rhombohedral Cd₅SeTe₄ (space group R3m, rhombohedral), Te-site Sb (site 4 of 4), with 25% antimony by DFT-PBEsol => computed gap between filled and empty levels 0.000 eV
MgCdGa4O8 (space group F-43m), neutral Cd-on-Ga antisite, 28-atom cell by DFT-PBE (remark: doubtful: the moment doesn't fit the electron count, so bands are partly filled on this k-mesh) => net spin moment of the cell 0.619 μB, largest spin moment on one atom 0.117 μB
L21 CuAuZn₂ by r²SCAN+D3(BJ) (remark: doubtful: it includes the strain energy of another functional's geometry) => energy of formation -0.1 eV per atom
rocksalt lanthanum antimonide (space group Fm3̄m, cubic), La-site Ba, site fraction 1/16 by DFT-PBEsol => substitution energy 1.2 eV
(100)-oriented rutile germania surface (space group P4₂/mnm, tetragonal), slab thickness = 6.6 Å by DFT (LDA) => electron affinity 6.4 eV
(010)-oriented monoclinic In₂AlP₂As surface (space group Cm, monoclinic), slab thickness = 6.2 Å by PBE+D3 (remark: doubtful: it includes the strain energy of another functional's geometry) => surface energy 0.9 J/m²
monoclinic GeSi₄C₅ (space group Cm, monoclinic), neutral vacancy on the C sublattice (site 3 of 5), supercell size: 30 atoms, reference: pure elements by PBE+D3(BJ) (remark: doubtful: it includes the strain energy of another functional's geometry) => defect formation energy 4.4 eV
(100)-oriented tetragonal Sr₂TiSnO₆ surface (space group P4/mbm, tetragonal), slab thickness = 11.3 Å by DFT-PBE => ionization potential 6.2 eV
InGaPAs (space group Cm), (010) surface, 8.3 Å film by DFT-PBE => ionization potential 5.1 eV
WGeSi (space group I4mm) by r²SCAN+D3(BJ)-ATM => energy of formation -0.1 eV per atom
(110)-oriented 3C-silicon carbide surface (space group F4̄3m, cubic), 7.7 Å film with H-terminated surfaces by HSE06@PBE => ionization potential 5.7 eV
orthorhombic Mg₅ZnO₆ (space group Cmmm, orthorhombic) by DFT-HSE06 => computed smallest direct gap 5.649 eV